r²SCAN gives NaPbCu<sub>2</sub>Br<sub>6</sub> in C2/c a mean atomic spin moment of copper including its induced spin density of 0.49 μ_B.
r²SCAN+rVV10 predicts that Ag4GaTe5 in I4/m has a 400–700 nm absorption cross section per volume of a sphere in water in the small-particle limit of 23 μm²/μm³ and a 700–1350 nm absorption cross section per volume of a sphere in water in the small-particle limit of 8.3 μm²/μm³.
r²SCAN+rVV10 gives Bi<sub>3</sub>AuSe<sub>2</sub> in P-3m1 an ε″ (interband, 0.5 eV) of 34, an ε″ (interband, 0.75 eV) of 38, an ε″ (interband, 1 eV) of 92, an ε″ (interband, 1.25 eV) of 51, an ε″ (interband, 1.5 eV) of 36 and an ε″ (interband, 2 eV) of 40.
r²SCAN gives Cu<sub>2</sub>Au<sub>4</sub>AlSn in R-3m an ε″ (interband, 3 eV) of 11 and an ε″ (interband, 5 eV) of 4.8.
r²SCAN gives Ba2ScPt7As3 in I-4m2 a bulk modulus of 123 GPa.
r²SCAN+U gives MgTi<sub>2</sub>O<sub>4</sub> in P1 a valence-band effective DOS at 300 K of 3.4e+20 cm⁻³ and an energy separation to the next valence band of the same spin of 0.02 eV.
r²SCAN+rVV10 gives CaTcCl<sub>6</sub> in C2/m a mean Ca Bader volume of 14.0 Å^3, a mean Tc Bader volume of 12.3 Å^3 and a mean Cl Bader volume of 31.8 Å^3.
r²SCAN gives CsIrO4 in I41/a a conduction-band effective mass parallel to the ab plane of 19 m_0 and an electron effective mass along [001] of 27 m_0.